Crystal & Symmetry & System & Method & Remark & Result \\
\hline
AgFe2GaTe4 & P1 & - & PET-OMat-S (machine-learned potential) & not the ground state & K_0 39 GPa \\
Sc6CuTeSe & P-62m, No. 189 & - & r2SCAN & - & unit-cell parameter a 7.637 Å; c 7.452 Å; crystallographic density D_x 4.763 g/cm^3; average nearest-neighbour interatomic distance 2.808 Å \\
V7Mo2 & C2/m, No. 12 & under an applied pressure of 4 GPa & r2SCAN & - & maximum first-shell bond length around vanadium 3.032 Å; volume change -1.817 % \\
C4Cl3CoO4Pb & R3, No. 146 & - & HSE06+D3(BJ) & - & average volume per atom 20.4 Å³/atom \\
Hf2ZnO & Cmcm, No. 63 & - & SevenNet-l3i5 (machine-learned potential) & doubtful: it relaxed to a cell whose proportions differ from the given one's by over 8% & average volume per atom 15.3 Å³/atom \\
CaAuAs & I41md, No. 109 & - & PET-OMAD-S (machine-learned potential) & without LO-TO splitting & ω_max(Γ) 222 cm⁻¹ \\
Cs2NiIClBr2 & Pm, No. 6 & - & r2SCAN+rVV10 & doubtful & reciprocal of the direction-averaged inverse hole effective mass 9.116 m₀ \\
KScIn2Br6 & R3 & - & GW (G0W0@PBEsol) & - & calculated direct band gap 4.439 eV \\